Computed values

crystal & system & method & remark & q_Bader(attacked Hf) [e] & net Bader charge on the departing O [e] & partial charge (Bader) on the molecule's Cl [e] & transferred-H Bader charge [e] \\
\hline
amorphous phase of Hf2Si2O5N2 & reaction Hf-O + HCl → Hf-Cl + H-O of one molecule with one Hf-O bond, at one 2.22 Å bond picked as typical, with the attacked Hf bonded to 4 O and 2 N, and the leaving O to 1 Si and 2 Hf at angles of 93° and 135° to the bond, in the product & r2SCAN+rVV10 & a learned potential made the glass; other bonds change too; the molecule splits at another bond first & 2.58 & -1.48 & -0.67 & 0.65 \\